Calculated properties

| Compound | Symmetry | Method | ΔEf [eV atom⁻¹] |
|---|---|---|---|
| PdAgSe2 | R3m | r2SCAN | -0.18 |
| Co4InAs3 | Imm2 | r2SCAN | -0.13 |
| Sn3Sc7N2 | Cmmm | r2SCAN | -1.18 |
| Sn3GaPt2Ca2 | Cm | r2SCAN | -0.79 |
| Ti4CrAl3 | P4/mmm | r2SCAN | -0.29 |
| GeSb | C2/m | r²SCAN+rVV10 | 0.05 |
| Y3PS6 | Cmc21 | r2SCAN | -1.78 |
| BaInGeF | P4/nmm | r²SCAN+rVV10 | -1.87 |